{"formula": "trigonal Mg2Rh3Sn", "sg": "P-3m1", "xc": "r2SCAN", "plasma frequency [eV]": 4.50, "rms Fermi velocity [×10⁵ m/s]": 7.09, "resistivity times mean free path [×10⁻¹⁶ Ω m²]": 18.9, "lowest plasma frequency [eV]": 3.75, "highest plasma frequency [eV]": 4.83, "resistivity times mean free path along best axis [×10⁻¹⁶ Ω m²]": 16.9}
{"formula": "tetragonal Sc2ZrZn", "sg": "P4/mmm", "xc": "r2SCAN", "resistivity times mean free path along worst axis [×10⁻¹⁶ Ω m²]": 23.5}